Formula & Space group & Case & Method & Remark & Ionization energy [eV] \\
\hline
BaSi2O5 & P21/c & (010) surface & r2SCAN & - & 4.95 \\
Ac$_6$RbP$_5$Te$_2$(0001) slab & P6$_3$/mmc, #194 & - & r2SCAN & - & 1.91 \\
NdLaCs$_2$Se$_4$(111) slab & P2/m, #10 & - & r²SCAN+rVV10 & 4f levels left out & 4.57 \\
MoWMg$_2$N$_4$(001) slab & Pbcm, #57 & - & r2SCAN & - & 3.58 \\
Bi$_2$Ge$_2$S$_5$(0001) slab & P$\bar{3}$m1, #164 & - & r²SCAN+rVV10 & - & 5.90 \\
AuLaO$_2$(01$\bar{1}$2) slab & R$\bar{3}$m, #166 & - & r2SCAN & - & 4.83 \\
Ba$_3$GeO$_5$(100) slab & P4/ncc, #130 & - & r2SCAN & - & 3.39 \\
calcium metagermanate perovskite(012) slab & Pnma, #62 & - & r2SCAN & - & 6.85 \\
TiSn3O8 & Cmmm & (010) surface & r2SCAN & - & 7.81 \\
CrAlO$_3$(0001) slab & P6$_3$/mmc, #194 & - & r2SCAN & - & 5.39 \\
CaSrBaLi$_4$Si$_2$N$_6$(001) slab & C2, #5 & - & r2SCAN & - & 1.84 \\
NbZn$_2$Mg$_2$Li$_3$S$_8$(110) slab & P$\bar{4}$, #81 & - & r2SCAN & - & 5.77 \\
SrBa$_2$H$_4$Cl$_2$(001) slab & I4/mmm, #139 & - & r2SCAN & - & 5.43 \\
HfNa$_2$TeO$_6$(110) slab & P2$_1$/c, #14 & - & r2SCAN & - & 5.69 \\
In$_2$SiF$_6$(111) slab & Fm$\bar{3}$m, #225 & - & r²SCAN+rVV10 & - & 6.62 \\
Al$_6$KCsO$_4$N$_4$(010) slab & C222, #21 & - & r²SCAN+rVV10 & - & 1.30 \\
tribarium silicate(112) slab & I4/mcm, #140 & - & r2SCAN & - & 2.48 \\
MoBO3 & R-3c, No. 167 & (10-14) surface & r²SCAN+U & - & 5.61 \\
Ba4Zn5As4O3 & C2221 & (170) surface & r²SCAN+rVV10 & - & 3.57 \\
V2O5 & P4/nmm & (001) surface & r2SCAN & - & 8.26 \\
Mg2Sn3O8 & P63mc & (10-10) surface & r2SCAN & - & 7.09 \\
Sr21Sm2O24 & P2/m & (001) surface & r2SCAN & 4f levels left out & 3.73 \\
VPdKO$_4$(001) slab & P4/n, #85 & - & r²SCAN+rVV10 & - & 4.17 \\
CaSeO3 & P21/c & (100) surface & r2SCAN & - & 6.26 \\
MgZnPtO4 & Imma & (101) surface & r2SCAN & - & 3.79 \\
B$_5$AsP$_4$(510) slab & C222$_1$, #20 & - & r²SCAN+rVV10 & - & 5.65 \\
SrZrP$_2$O$_8$(001) slab & P$\bar{1}$, #2 & - & r2SCAN & - & 7.94 \\
LiLa2AsO6 & R-3 & (0001) surface & r2SCAN & - & 4.89 \\
TiSi3C4 & R3m & (11-20) surface & r2SCAN & - & 5.22 \\
RaB$_2$O$_4$(001) slab & C2/m, #12 & - & r²SCAN+rVV10 & - & 5.28 \\
Ga$_2$Mn$_2$Se$_5$(0001) slab & P$\bar{3}$m1, #164 & - & r²SCAN+rVV10 & - & 4.41 \\
palladium(II) selenite(001) slab & P2$_1$/m, #11 & - & r²SCAN+rVV10 & - & 5.51 \\